First-principles data

the gas-phase ion-pair formation e⁻ + Te(NH2)(OtBu) → Te(NH2)⁻ + OtBu⁺ (rearranged) + e⁻ was studied in PBE0-D3(BJ)//ωB97X-D3(BJ) (remark: not checked against measurements), where its thermodynamic threshold (T = 0 K) equals 6.66 eV. Within transition-state theory on r²SCAN+rVV10, the reaction Si-Si + H2S → Si-SH + H-Si of one molecule with one Si-Si bond in amorphous SiC:H with a hydrogen content of 42 at.% (simulation cell Si40C44H60) (at one 2.39 Å bond picked for a low product, with the attacked Si bonded to 2 C and 2 Si, and the leaving Si to 1 H, 2 C and 1 Si at angles of 98°, 116° and 116° to the bond) (remark: not checked against measurements; the glass is a bond-switching model; other bonds change too; no tunnelling or back reaction) is found to have a log₁₀(k0/s⁻¹) at 25 °C, with the zero-point term absorbed into the prefactor k0 of 14.2, a log10 of the rate constant in s⁻¹ from the pre-reaction complex at 400 °C of 1.5, a base-10 logarithm of the per-bond reaction rate in s⁻¹ under equilibrium with the gas phase (p = 1 bar, T = 400 °C) of -9.2, a log₁₀(k0/s⁻¹) at 400 °C, with the zero-point term absorbed into the prefactor k0 of 13.4, a log10 of the rate constant in s⁻¹ from the pre-reaction complex at 900 °C of 6.3 and a base-10 logarithm of the per-bond reaction rate in s⁻¹ under equilibrium with the gas phase (p = 1 bar, T = 900 °C) of -2.9. A C atom (in C2H6Al; bonded to 3 H and Al, and to Cu of the surface) of the adsorbed product of the step AlMe3 → AlMe2* + Me* on adsorbate-free Cu(100) (coverage 0.99 per nm²) was studied in r²SCAN on r²SCAN+rVV10 geometries (remark: the product may have lower forms), where its atoms-in-molecules (AIM) charge on C in the ground state equals -0.67 e, its Bader charge of C with the core hole (hole charge included) equals -1.34 e and its ΔN_Bader of the adsorbate (core-hole state minus ground state, overestimates charge transfer) equals 0.58. Within LAK on r²SCAN+rVV10 geometries, W-doped 2H-MoTe2 (P63/mmc) with 4.17% of Mo sites substituted (5.4×10²⁰ cm⁻³) (bulk layered crystal, periodic array of neutral dopants, at the undoped r2SCAN+rVV10 lattice, no spin-orbit coupling) (remark: not checked against measurements) is found to have a free-carrier-to-dopant ratio n_free/N_dop (carriers in host bands) of 0.00. Within hybrid DFT (HSE06), P on Si's site near the interface of HfO2/SiO2 on Si(001) (7.2 Å into the Si from interface 1, the upper (001) face of Si against SiO2) (remark: one site in one model; shallow levels aren't counted) is found to have a single stable charge state over the full range of EF in the Si gap of 1 e. The etch step *NiI + *I → NiI2(g) (the Ni is an adatom, and takes I from the terrace) on Ni(111) with 1.2 I/nm² on the terrace (0.83 nm² cell) was studied in r²SCAN+rVV10 (remark: not checked against measurements), where its ΔE_rxn before desorption of the products equals -0.19 eV. Within harmonic transition-state theory on RPBE//rev-vdW-DF2, the reaction C2H6* → 2 CH3* on Si-terminated Mo5Si3(110) (remark: the reactant is unbound in this method, so this means little) is found to have a log10 k_fwd (s⁻¹) at 200 °C of -13.0, a log10 k_fwd (s⁻¹) at 300 °C of -8.5 and a log10 k_fwd (s⁻¹) at 400 °C of -5.3. The band of the Hf-N stretch of N bonded to two C and Hf (mixed with the skeletal bend at N bonded to two C and Hf; N-C stretch of CH2 bonded to C and N; the lower in wavenumber of 2 such; 2 modes per cell) at the reacting site before the step O-H* + O-Hf(NEtMe)3* → (O)2Hf(NEtMe)2* + HNEtMe (earlier: Hf(NEtMe)4 binds at O-H and loses NEtMe as HNEtMe) on amorphous SiO2 with a surface OH density of 4.1 nm⁻² (1.5 nm² cell) was studied in r²SCAN+rVV10 (remark: such values missed their lab check in r2SCAN+rVV10; one small patch, and a learned potential made the glass), where its ω_harm (lowest mode of the band) equals 513 cm⁻¹ and its harmonic wavenumber of the highest mode in the band equals 524 cm⁻¹. the oxygen vacancy with an added fluorine atom near the interface of orthorhombic Hf0.5Zr0.5O2(100) deposited on amorphous SiO2 (1.9 Å into the amorphous SiO2 from interface 1) was studied in hybrid DFT (HSE06) (remark: one site in one model; this method missed its lab check), where its (+1/-1) charge transition level above the VBM of orthorhombic Hf0.5Zr0.5O2 equals 3.33 eV. Within HSE06 ΔSCF on r²SCAN+rVV10 geometries, a Mo atom (bonded to 2 O and 2 Cl, and to 2 C of the surface) of intact adsorbed MoO2Cl2 on clean diamond C(100)(2×1), symmetric-dimer reconstruction (coverage 0.99 per nm²) (remark: its lab check passed, but had no case like this; partly dissociated, with a bond stretched by over 18%; its calibration, in a metal, may not carry over; less sure, as electrons probably drifted into a level that the hole pulls down; less sure for a transition metal in a compound) is found to have a binding energy Eb of the molybdenum 3d5/2 level with respect to the vacuum level of the surface without adsorbates (calibrated to one measured line) of 236.94 eV. the aqueous cleavage of the Si-H bond of SiH(NH2)2-H (a cluster model of hydrogen-rich nitride or polysilazane) by HF (3 further explicit waters, etchant at 1 mol/L, associative path) was studied in r²SCAN-D4/SMD//B3LYP-D4 (remark: this method missed its lab check; probably overstates the barrier, as another protonated group would leave first), where its activation free energy at 25 °C (largest rise from the reactants or any earlier minimum) equals 77.3 kJ/mol and its log10(k_Eyring/s⁻¹) per bond at 25 °C with 1 mol/L etchant equals -0.8. Within DFT (r2SCAN), an In atom (bonded to 5 O; 2.54 Å from the defect) at an O vacancy (charge +2; the missing O was bonded to 1 In, 1 Ga and 1 Zn; nearest metals Ga at 2.2 Å, In at 2.5 Å, Zn at 2.6 Å, In at 3.1 Å and Ga at 3.5 Å) in amorphous In-Ga-Zn-O (In:Ga:Zn = 3:2:1) (remark: not checked against measurements; a learned potential made the glass; without the cell's charged background, about 0.2 eV higher per unit of positive charge; with the core hole its sign may differ) is found to have an initial-state In 1s core-level binding energy shift relative to the In average in the defect-free film of 0.70 eV and an In 1s BE shift (initial state only, same atom, defective minus pristine) of 0.56 eV. the cleavage of the W–O bond by HF in water for the WO2(OH)-OWO2OH cluster model of WO3 (6 further explicit waters, etchant at 1 mol/L, a path on which the metal first binds the new group) was studied in ωB97M-V/SMD//B3LYP-D4 (remark: this method missed its lab check; the metal has fewer neighbors than in many solids, so may react far more easily than its film; the metal may hold too few waters; ωB97M-V's barriers on metals are below measured ones; forms with a further bridge, which can be much lower, were left out), where its contribution of the gas-phase electronic energy to Δ‡G at T = 25 °C equals 28.8 kJ/mol, its implicit-solvent correction to the activation free energy at 25 °C equals 35.9 kJ/mol, its zero-point energy contribution to the Gibbs free energy of activation at 25 °C equals -4.2 kJ/mol, its thermal enthalpy term ΔH‡_therm of the Gibbs energy of activation at 25 °C equals -3.6 kJ/mol and its ΔG‡ − ΔH‡ at 25 °C (entropic term, −TΔS‡) equals 5.5 kJ/mol. The band of the symmetric Si-C stretch of CH3 bonded to Mo and Si (one mode per cell) at the reacting site before the step F* + SiMe3* → SiMe3F (earlier: SiMe3F dissociates at its bond to F) on adsorbate-free Mo(110) (1.1 nm² cell) was studied in rev-vdW-DF2 (remark: not checked against measurements), where its absolute IR intensity A per cell (E-field perpendicular to the surface) equals 3.0 km/mol. Within LAK on r²SCAN geometries, a Zn atom (with a share of the trapped electrons; neighbours O at 1.98, 2.03 and 2.08 Å; nearest metal Zn at 2.49 Å; 2.49 Å from the defect) at interstitial H (charge -1; as a hydroxyl; nearest metals Zn at 2.2 Å, Zn at 2.4 Å, Zn at 2.5 Å, Zn at 2.5 Å and Zn at 2.6 Å) in amorphous indium zinc oxide with an atomic In:Zn ratio of 1:3 (remark: such values missed their lab check; a learned potential made the glass; it may ionize in a larger cell; metals trap two of the electrons, and in HSE06 such forms are almost never as stable as charge +1) is found to have a C_Q(⁶⁷Zn) of 32.2 MHz and a ηQ of 0.27. Within ωB97M-V/SMD//B3LYP-D4, the cleavage of the Si–O bond by HF in water for the Si(OH)F2-OSiH3 cluster model of SiO2 (2 further explicit waters, etchant at 1 mol/L, associative path) (remark: this method missed its lab check) is found to have a contribution of the gas-phase electronic energy to Δ‡G at T = 25 °C of -19.2 kJ/mol, an implicit-solvent correction to the activation free energy at 25 °C of -2.7 kJ/mol, a zero-point energy contribution to the Gibbs free energy of activation at 25 °C of 6.0 kJ/mol, a thermal enthalpy term ΔH‡_therm of the Gibbs energy of activation at 25 °C of -2.4 kJ/mol and a ΔG‡ − ΔH‡ at 25 °C (entropic term, −TΔS‡) of 53.6 kJ/mol. Within r²SCAN-D4/SMD//B3LYP-D4, aqueous-phase Si–N bond breaking by HF in silicon nitride modeled by the Si(NHSiH3)2(NH2)-NHSiH3 cluster (3 further explicit waters, etchant at 1 mol/L, associative path) (remark: this method missed its lab check; the change with temperature is unreliable; probably overstates the barrier, as another protonated group would leave first; ωB97M-V's Si-N barriers are far below those from measured etch rates) is found to have a log10(k_Eyring/s⁻¹) per bond at 80 °C with 1 mol/L etchant of 3.2. Ga vacancy near the pseudomorphic Al0.5Ga0.5N/GaN(0001) interface (3.6 Å into the GaN from interface 1, the Ga face, (0001), of GaN against Al0.5Ga0.5N, at a site bonded to 4 N) was studied in hybrid DFT (HSE06) (remark: one site in one model), where its total spin moment in charge state -3 equals 0.00 μB and its closest N–N distance across the vacancy at charge -3 equals 3.48 Å. Within harmonic transition-state theory on RPBE//rev-vdW-DF2, the reaction Ir(hfac)(CO)2* → Ir(CO)2* + hfac* on Ir(111) precovered with 11.2 Al per nm² (1.61 nm² cell, hfac: hexafluoroacetylacetonate) (remark: the surface itself rearranges; the search may have missed a lower arrangement of the layer; the saddle is mainly another motion than the bond's breaking; may be too fast, as any rise to the separated fragments isn't counted; further bonds break past the saddle) is found to have a log10 γ at 300 °C, γ = reaction probability per gas-surface collision of 0.0. Within rev-vdW-DF2, the band of the Ge-H stretch of GeH bonded to three Si (one mode per cell) at the reacting site before the step Cl* + H* → HCl(g) (at an adatom and the nearest rest atom (Si-Cl and Ge-H)) on otherwise clean Si(111)-2×2 with adatoms (1.5 nm² cell) (remark: not checked against measurements) is found to have an absolute IR intensity A per cell (E-field perpendicular to the surface) of 11 km/mol. O vacancy with added F near the amorphous HfO2/amorphous InGaZn4O7 interface (0.1 Å into the amorphous InGaZn4O7 from interface 2) was studied in hybrid DFT (HSE06) (remark: one site in one model; a lower structure may be missing; not checked against measurements), where its F dissociation energy to interstitial F 4.1 Å into a-HfO2, EF at the VBM of a-InGaZn4O7 equals 1.20 eV and its Eb (positive if bound) vs. interstitial F 4.1 Å into amorphous HfO2, EF at mid-gap of amorphous InGaZn4O7 equals 1.20 eV. Ir on Ti's site in RuTi [Pm-3m] was studied in DFT (r2SCAN), where its net Bader charge of iridium equals -0.90 e, its magnetic moment on the Ir atom equals 0.73 μB, its relaxation volume equals -0.3 Å^3, its minimum Ir-Ru distance equals 2.71 Å and its minimum Ir-Ti distance equals 2.96 Å. An In atom (bonded to 5 O and 1 H; to 6 O without the defect; 1.97 Å from the defect) at an O vacancy holding one H (charge +1; as H on metal; the missing O was bonded to 2 In and 1 Zn; nearest metals In at 2.0 Å, Zn at 2.1 Å, In at 2.1 Å, Zn at 2.9 Å and Ga at 3.6 Å) in amorphous In-Ga-Zn-O (In:Ga:Zn = 2:1:2) was studied in LAK on r²SCAN geometries (remark: such values missed their lab check, which had only other elements; a learned potential made the glass), where its QCC C_Q for In-115 equals -40 MHz. the first transition state in the aqueous cleavage of the Ge-Si bond of Ge(OH)3-SiH3 (a cluster model of SiGe) by NH2O⁻ (3 further explicit waters, etchant at 1 mol/L, associative path; at this point: Ge-O forms) was studied in ωB97M-V/SMD//B3LYP-D4, where its WBI(Ge–Si_leaving) equals 0.91, its q_IAO(central Ge) equals 1.30 e, its q_IAO(leaving Si) equals 0.41 e and its forming-bond Ge–O Wiberg index equals 0.16. HCHO* → CH2* + O* on Ru(0001) with 1.3 1,5-cyclooctadiene molecules per nm² preadsorbed (1.59 nm² cell, cod: 1,5-cyclooctadiene) was studied in RPBE//rev-vdW-DF2 (remark: the clean surface's cell may differ in width), where its transition-state energy relative to that on the clean surface, both referenced to the gas phase equals 0.04 eV. Within r²SCAN on HSE06 geometries, a Tc dopant on an In site in bixbyite In2O3 (charge +3, spin 1/2, on the In site with 6 O at a mean 2.19 Å, about C2 symmetry, nucleus: In with 5 O at 2.08 to 2.20 Å, 3.48 Å from the atom with the most spin, mean of 2 alike) is found to have an integrated spin magnetization in the atom's Voronoi volume of 0.001 electrons. Within LAK on r²SCAN geometries, an O atom (bonded to 1 In, 2 Ga and 1 Zn; to 1 In, 1 Ga and 1 Zn without the defect; 3.62 Å from the defect) at an O vacancy holding one H (charge -1; as H on metal; the missing O was bonded to 1 In, 1 Ga and 2 Zn; nearest metals Zn at 1.3 Å, Ga at 1.9 Å, Zn at 1.9 Å, In at 2.6 Å and Ga at 3.2 Å) in amorphous InGaZnO4 generated with a cooling rate of 3 K/ps (remark: such values missed their lab check; a learned potential made the glass; it may ionize in a larger cell; metals trap two of the electrons, and in HSE06 such forms are almost never as stable as charge +1) is found to have a ¹⁷O quadrupolar coupling constant C_Q of -2.49 MHz. Within LAK on r²SCAN geometries, a Zn atom (bonded to 4 O at 1.86 to 2.18 Å) in amorphous In-Ga-Zn-O (In:Ga:Zn = 10:1:1) (defect-free, quenched sample 7) (remark: such values missed their lab check; a learned potential made the glass) is found to have a C_Q(⁶⁷Zn) of 50.2 MHz. An O atom (bonded to 2 Zr at 1.98 to 2.03 Å with an angle of 139°; 5.3 Å from the defect's centre; 5.2 Å into the amorphous ZrO2 from the other interface) at an O vacancy (charge +1; spin moment 1 μB; 1.8 Å into the amorphous ZrO2 from the interface) in a stack of a-ZrO2/a-Al2O3 stack was studied in PBEsol ΔSCF on HSE06 geometries (remark: atoms' shifts narrowly missed their lab check; one small model of the interface; the mean of any spin-split line), where its O 1s binding energy shift with respect to the same atom without the defect equals 0.13 eV. An Os dopant on a Ti site in antiferrodistortive SrTiO3 (net spin 2 μB at charge 0 and 1 μB at charge -1) was studied in HISS (remark: depends on the cell's size; may include a distortion of the host itself; this method missed its lab check), where its transition level ε(0/-1) measured from the VBM equals 3.45 eV and its transition level ε(0/-1) measured down from the CBM equals 0.61 eV. Within HSE06+D3(BJ), an O vacancy near the interface of amorphous Al2O3 on monolayer MoS2 (1.5 Å into the amorphous Al2O3 from interface 1, total charge +2, reaction: H in the O vacancy + H on a nearby anion → the vacancy + H2) (remark: one path at one site in one model; may include a change elsewhere in the stack; the products have a lower arrangement; not checked against measurements) is found to have an activation energy for the reverse reaction, Ea,r of 0.69 eV and a ΔE_rxn of 0.83 eV. 6-layer WS2 with AbA BcB CaC AbA CaC AbA stacking (sites lettered from the bottom, anions in capitals) was studied in DFT (LDA) (remark: not checked against measurements), where its difference in mean electrostatic potential at the atomic sites (layer 2 minus layer 1, counted from the bottom) equals -67.1 mV, its difference in mean electrostatic potential at the atomic sites (layer 3 minus layer 2, counted from the bottom) equals -79.0 mV, its difference in mean electrostatic potential at the atomic sites (layer 4 minus layer 3, counted from the bottom) equals -77.5 mV, its difference in mean electrostatic potential at the atomic sites (layer 5 minus layer 4, counted from the bottom) equals 77.0 mV and its difference in mean electrostatic potential at the atomic sites (layer 6 minus layer 5, counted from the bottom) equals -90.7 mV.